DFT results

Compound & Symmetry & Method & Result & measured \\
\hline
Al$_{6}$Co$_{2}$MgO$_{12}$ & I4$_{1}$/amd, No. 141 & r2SCAN+U & calculated density 4.13 g/cm^3; decomposition energy ΔE$_{d}$ (compound minus competing phases) 0 meV/atom & - \\
Zr$_{9}$In$_{6}$N$_{13}$ & P-3m1, No. 164 & PBEsol & calculated density 6.69 g/cm^3; decomposition energy ΔE$_{d}$ (compound minus competing phases) 47 meV/atom; electronic density of states at the Fermi level N(E$_{F}$) 0.14 per eV per atom & - \\
CoNi2Zn & P4/mmm & r2SCAN & calculated density 9.02 g/cm^3; decomposition energy ΔE$_{d}$ (compound minus competing phases) 42 meV/atom; cohesion energy 3.97 eV per atom; electronic density of states at the Fermi level N(E$_{F}$) 0.52 per eV per atom & - \\
Sn$_{2}$GaIr$_{6}$B$_{3}$ & P-62m, No. 189 & r2SCAN & calculated density 14.08 g/cm^3; decomposition energy ΔE$_{d}$ (compound minus competing phases) 28 meV/atom; cohesion energy 6.15 eV per atom; electronic density of states at the Fermi level N(E$_{F}$) 0.33 per eV per atom & - \\
rock salt ScSb & - & r2SCAN+rVV10 & calculated density 5.50 g/cm^3; decomposition energy ΔE$_{d}$ (compound minus competing phases) -199 meV/atom; cohesion energy 4.64 eV per atom; electronic density of states at the Fermi level N(E$_{F}$) 0.15 per eV per atom & cohesive energy = 774 kJ/mol (heats of formation) \\
TaN & P-62m, No. 189 & r2SCAN & calculated density 14.25 g/cm^3; decomposition energy ΔE$_{d}$ (compound minus competing phases) -108 meV/atom; cohesion energy 7.73 eV per atom; electronic density of states at the Fermi level N(E$_{F}$) 0.08 per eV per atom & density = 14.1 g/cm³ (hexagonal, directly measured, not X-ray density), cohesive energy = 7.8 eV per atom (hexagonal, atomization enthalpy at 298 K, thermochemical cycle) \\
Ti$_{6}$ThS$_{14}$ & R-3, No. 148 & HSE06+D3 & calculated density 3.60 g/cm^3; decomposition energy ΔE$_{d}$ (compound minus competing phases) 145 meV/atom & - \\
Ni4As3P2 & P-6m2 & r2SCAN & calculated density 6.71 g/cm^3; decomposition energy ΔE$_{d}$ (compound minus competing phases) 102 meV/atom; cohesion energy 4.07 eV per atom; electronic density of states at the Fermi level N(E$_{F}$) 0.44 per eV per atom & - \\
CaBe2P2 & P-3m1 & r2SCAN+rVV10 & calculated density 2.51 g/cm^3; decomposition energy ΔE$_{d}$ (compound minus competing phases) -124 meV/atom; cohesion energy 4.28 eV per atom & - \\
GaSr$_{3}$NaAs$_{2}$Te$_{2}$ & P2$_{1}$/c, No. 14 & r2SCAN+rVV10 & calculated density 4.64 g/cm^3; decomposition energy ΔE$_{d}$ (compound minus competing phases) 28 meV/atom; cohesion energy 3.71 eV per atom & - \\
InTlF$_{4}$ & C2/c, No. 15 & r2SCAN & calculated density 6.51 g/cm^3; decomposition energy ΔE$_{d}$ (compound minus competing phases) -5 meV/atom; cohesion energy 3.89 eV per atom & - \\
BiAuSb & P2$_{1}$3, No. 198 & r2SCAN & calculated density 10.88 g/cm^3; cohesion energy 2.79 eV per atom; electronic density of states at the Fermi level N(E$_{F}$) 0.472 per eV per atom & - \\
LiCo2O4 & Fd-3m & r2SCAN & calculated density 5.04 g/cm^3; decomposition energy ΔE$_{d}$ (compound minus competing phases) -26 meV/atom; cohesion energy 4.72 eV per atom; electronic density of states at the Fermi level N(E$_{F}$) 0.60 per eV per atom & - \\
(NH4)2InCl5·H2O & Pnma & r2SCAN+rVV10 & calculated density 2.39 g/cm^3; decomposition energy ΔE$_{d}$ (compound minus competing phases) -17 meV/atom; cohesion energy 3.31 eV per atom & - \\
Tc$_{2}$MoB & Cmcm, No. 63 & r2SCAN & calculated density 10.18 g/cm^3; decomposition energy ΔE$_{d}$ (compound minus competing phases) -35 meV/atom; cohesion energy 6.41 eV per atom; electronic density of states at the Fermi level N(E$_{F}$) 0.51 per eV per atom & - \\
HfZnTe & P4/nmm, No. 129 & PBEsol & calculated density 9.95 g/cm^3; decomposition energy ΔE$_{d}$ (compound minus competing phases) 192 meV/atom; electronic density of states at the Fermi level N(E$_{F}$) 0.87 per eV per atom & - \\